Computed values

Mn$_{3}$WO$_{6}$ (R$\bar{3}$) / r²SCAN+U / max. phonon frequency: 807 cm⁻¹ / mean vibrational frequency: 322 cm⁻¹ / Debye temperature θ$_{D}$ from the average phonon frequency: 617 K / widest phononic band gap: 71 cm⁻¹ / ZPVE: 59.8 meV/atom / mass-specific isochoric heat capacity at 298 K: 0.448 J/(g K)